DFT results

According to r²SCAN+rVV10, monoclinic C6H5BF2O2 (space group P2_1/c) has an effective mass of electrons of 3.50 m_0.
At the r²SCAN+SOC level, SrAg2ZrCl8 (space group P-1) shows a spin-splitting energy ΔE (VB) of 0.00 meV, a valence-band linear Rashba/Dresselhaus spin-splitting coefficient of 0.00 eV Å, an energy separation of the spin-split conduction bands of 0.00 meV and a CB spin-splitting coefficient α of 0.00 eV Å.
According to r2SCAN, tetragonal SrMg2Sn2 (space group P4/nmm) has a wavelength of the reflectance dip of 450 nm and a reflectance at the dip of 49 %.
According to r²SCAN+U, cubic Sr2FeGeO6 (space group Fm-3m) has a zz component of the Sr electric-field-gradient tensor in its principal axis system of 0.00 ×10²¹ V/m², a zz component of the Fe electric-field-gradient tensor in its principal axis system of 0.00 ×10²¹ V/m², a zz component of the Ge electric-field-gradient tensor in its principal axis system of 0.00 ×10²¹ V/m², a zz component of the O electric-field-gradient tensor in its principal axis system of 12.4 ×10²¹ V/m², an O-site field-gradient asymmetry parameter of 0.00 and a size of the O NMR quadrupolar coupling CQ of 7.71 MHz.
At the r2SCAN level, orthorhombic CaYMg6 (space group Amm2) shows a colour parameter L* of 87, a CIELAB a* of 1, a CIELAB b* of 6 and a C* value in CIELAB color space of 6.
According to r²SCAN+rVV10, monoclinic AgCu(NH3)4(SCN)3 (space group C2/m) has a Bader partial charge averaged over Ag sites of 0.44 e, a Bader partial charge averaged over Cu sites of 1.10 e, a Bader partial charge averaged over C sites of 0.53 e, a Bader partial charge averaged over N sites of -1.26 e, a Bader partial charge averaged over H sites of 0.43 e and a Bader partial charge averaged over S sites of 0.18 e.
At the r²SCAN+rVV10 level, orthorhombic Ba4PdBi8 (space group Pmm2) shows a density of states at the Fermi energy including spin-orbit interaction of 0.45 per eV per atom.
At the HSE06 level, AsTe2 (space group P21) shows a calculated minimum direct band gap of 0.51 eV, a calculated band-gap energy (incl. SOC) of 0.27 eV and a calculated lowest direct bandgap including spin-orbit interaction of 0.36 eV.
At the r2SCAN level, tetragonal Ta4VMo5 (space group P4/mmm) shows a minimum V–Mo interatomic distance of 2.70 Å and a minimum Ta–Mo interatomic distance of 2.77 Å.
At the r²SCAN+rVV10 shifted to the HSE06 gap level, orthorhombic C8H8Cl4N4Zn (space group Cmcm) shows a static refractive index n(0) of 1.83, an electronic dielectric constant of 3.36, a 589 nm refractive index of 1.89, a birefringence Δn at long wavelengths of 0.102, a birefringence Δn at 589 nm of 0.121 and a constringence of 19.
At the r²SCAN+U+rVV10 level, tetragonal Cs3MnBr5 (space group I4/mcm) shows a me* in the ab plane of 4.8 m_0 and an electron effective mass along the c axis of 1.9 m_0.
At the r2SCAN level, Sc6P3Se2S (space group C2/m) shows an elastic constant C44 of 90.1 GPa, an elastic constant C55 of 59.9 GPa, an elastic constant C66 of 55.2 GPa, an elastic constant C15 of 17.0 GPa, an elastic constant C25 of -7.8 GPa and an elastic constant C35 of -5.8 GPa.
According to r²SCAN+rVV10, monoclinic CsRbTiS3 (space group C2/m) has an effective hole mass along a direction 5° from the a axis of 3.4 m_0, a b-axis hole effective mass of 21 m_0 and a m* of holes at 5° from the normal to (001) of 25 m_0.
At the r2SCAN level, monoclinic Ti4C3 (space group C2/m) shows a titanium 3d density of states at the Fermi energy per eV per titanium atom of 0.53 and a carbon 2p density of states at the Fermi energy per eV per carbon atom of 0.099.
At the r2SCAN level, hexagonal Hf2Ni3Al (space group P6_3/mmc) shows a minimum Ni–Al interatomic distance of 2.45 Å, a smallest nickel–nickel separation d_min of 2.45 Å and a minimum Hf–Ni interatomic distance of 2.80 Å.
At the r2SCAN level, rhombohedral YZrZn17 (space group R3m) shows a product of resistivity and electron mean free path along the least favourable axis of 22.9 ×10⁻¹⁶ Ω m².